Al6ZrHf (I4mm), (112) face by PBEsol → specific surface energy 1.77 J/m²
Ta2SrSi4O14 (Cm) by HSE06 → calculated bandgap energy 5.46 eV
V6BiLuLa4O24 (F222) by Boltzmann equation in the hybrid HSE06 → HSE06 Boltzmann-transport lattice thermal conductivity anisotropy (highest/lowest direction) at 300 K 1.50, lowest directional lattice thermal conductivity at 300 K from the Boltzmann transport equation with HSE06 1.34 W m-1 K-1, HSE06 average phonon linewidth-to-frequency ratio at 300 K 4.4 %, HSE06 lattice thermal conductivity κ_lat at 300 K, averaged over x, y and z 1.57 W m-1 K-1
Sn2Fe (I4/mcm) by PBEsol → minimum eigenvalue of the electron-phonon resistivity tensor ρe-ph at 300 K 32.32 μΩ cm, abs(mean current spin polarization), e–ph scattering only 0.00 %, maximum spin polarization of the phonon-limited current over all directions 0.00 %
GaMoNb2 (P4_2/mmc) by r2SCAN → volumetric mass density 8.88 g/cm³, energy relative to the most stable decomposition products 101 meV atom⁻¹, crystal binding energy relative to isolated atoms 5.54 eV per atom, total density of states (TDOS) at EF 0.87 per eV per atom
CsK2P (Fm-3m) by HSE06 with spin-orbit coupling where it matters, at 300 K → hole density-of-states effective mass (HSE06) 7.34 m0
TiS3 (P2_1/m) by HSE06 → HSE06 Fermi surface complexity factor for electrons 1.6, minimum eigenvalue of the electron effective mass tensor at the HSE06 level 0.37 m0, maximum eigenvalue of the electron effective mass tensor at the HSE06 level 2.95 m0, smallest HSE06 direct gap between the first and second conduction bands near the band edge 0.43 eV, assured electron Fermi-surface complexity factor Nv*K* at the HSE06 level 1.6, assured HSE06 electron DOS effective mass 1.12 m0
Sc7SiS5 (Cmcm) by r2SCAN → ΔEf -1.78 eV per atom
In4S3 (Pnnm), temperature: 300, bands: hse06, carriers: electrons, doping: 19 by perturbation theory (r²SCAN) → clamped-ion permittivity ε∞ used for AMSET transport calculations 9.9
Cd4Mg2Ba (Pnma) by r2SCAN → compression modulus 41 GPa
PdBa2Cs6 (P-3m1) by r²SCAN+rVV10 → mean atomic volume 82.4 Å^3/atom
BNH (C2/m) by r²SCAN+rVV10 → volumetric mass density 1.60 g/cm³, crystal binding energy relative to isolated atoms 5.31 eV per atom
bixbyite Ti2O3 (Ia-3) by r²SCAN+U → ΔEf -3.15 eV per atom [expt.: Ti2O3 (β, R-3c): formation enthalpy = -1520.9 kJ/mol (298 K)]
MnZn3O4 (Pmn2_1) by r²SCAN+U (remark: the magnetic order is undecided) → maximum local magnetic moment 4.06 μB, saturation magnetization 0.60 T, energy change from FM to the most stable non-FM ordering 0.0 meV per magnetic atom
Sc3NaS4 (R-3m), (0001) face by r2SCAN → work function φ 1.68 eV
SnPbSbO6 (P312) by r2SCAN → smallest principal plasma frequency 2.47 eV, ħω_p (largest principal component) 2.99 eV, intraband plasma frequency for a-axis polarisation 2.47 eV, b-axis plasma energy ħω_p 2.47 eV, ωp (E ∥ c) 2.99 eV, root mean square Fermi velocity 3.82 10⁵ m/s